{"formula": "amorphous Ge0.21P0.06Se0.65S0.08", "xc": "r2SCAN+rVV10", "remark": "a learned potential made the glass", "electronic dielectric constant": 6.28, "static dielectric constant": 8.20}
{"formula": "amorphous Al0.62Si0.28Zr0.1O1.69", "xc": "r2SCAN+rVV10", "remark": "a learned potential made the glass", "electronic dielectric constant": 2.80, "static dielectric constant": 8.34}
{"formula": "amorphous Si55B45 oxide", "xc": "r2SCAN+rVV10", "remark": "a learned potential made the glass", "electronic dielectric constant": 2.15, "static dielectric constant": 3.66}
{"formula": "amorphous Hf0.6La0.27Si0.13O1.865", "xc": "r2SCAN+rVV10", "remark": "a learned potential made the glass", "electronic dielectric constant": 3.99, "static dielectric constant": 18.7}
{"formula": "amorphous Al0.65Ti0.19Sr0.16O1.515", "xc": "r2SCAN+rVV10", "remark": "a learned potential made the glass", "electronic dielectric constant": 3.21, "static dielectric constant": 11.4}
{"formula": "amorphous Si0.68B0.22Mg0.1O1.79", "xc": "r2SCAN+rVV10", "remark": "a learned potential made the glass; the cells have voids", "electronic dielectric constant": 2.21, "static dielectric constant": 4.25}
{"formula": "amorphous silicon aluminum oxynitride (Al/(Si+Al) = 0.27, N/(N+O) = 0.43)", "xc": "r2SCAN+rVV10", "remark": "a learned potential made the glass", "electronic dielectric constant": 3.15, "static dielectric constant": 7.11}
{"formula": "amorphous hafnium zirconium lanthanum magnesium oxynitride (Zr/(Hf+Zr+La+Mg) = 0.29, La/(Hf+Zr+La+Mg) = 0.21, Mg/(Hf+Zr+La+Mg) = 0.12, N/(N+O) = 0.4)", "xc": "r2SCAN+rVV10", "remark": "a learned potential made the glass", "electronic dielectric constant": 5.42, "static dielectric constant": 24.9}
{"formula": "amorphous Sn0.61In0.39O1.8", "xc": "r2SCAN+rVV10", "remark": "a learned potential made the glass", "electronic dielectric constant": 4.40, "static dielectric constant": 17.7}
{"formula": "amorphous Ga0.2As0.44Se0.36", "xc": "r2SCAN+rVV10", "remark": "a learned potential made the glass", "electronic dielectric constant": 10.0, "static dielectric constant": 13.7}
{"formula": "amorphous Si0.71P0.15Al0.14O2.005", "xc": "r2SCAN+rVV10", "remark": "a learned potential made the glass; the cells have voids", "electronic dielectric constant": 2.21, "static dielectric constant": 4.16}
{"formula": "amorphous Ga48In28Sn24 oxide", "xc": "r2SCAN+rVV10", "remark": "a learned potential made the glass", "electronic dielectric constant": 4.10, "static dielectric constant": 14.5}
{"formula": "amorphous Ga0.45In0.36Sn0.11Zn0.08O1.515", "xc": "r2SCAN+rVV10", "remark": "a learned potential made the glass", "electronic dielectric constant": 4.07, "static dielectric constant": 14.3}
{"formula": "amorphous Si52B24P17Zn7 oxide", "xc": "r2SCAN+rVV10", "remark": "a learned potential made the glass", "electronic dielectric constant": 2.22, "static dielectric constant": 4.42}
{"formula": "amorphous Si0.68P0.17Al0.15O2.01", "xc": "r2SCAN+rVV10", "remark": "a learned potential made the glass; the cells have voids", "electronic dielectric constant": 2.19, "static dielectric constant": 4.02}
{"formula": "amorphous B-H-N (35 at.% H and 26 at.% N, balance B, density 2.630 g/cm³)", "xc": "r2SCAN+rVV10", "remark": "a learned potential made the glass; the glass is under strong stress", "electronic dielectric constant": 5.41, "static dielectric constant": 8.94}